Calculated properties

At the a calculation of the electrons' pair interaction (RPA screening on LDA's bands, with Morel-Anderson retardation) level, Co2BeSi in Fm-3m shows a Coulomb pseudopotential μ* for a phonon energy of 25 meV of 0.10.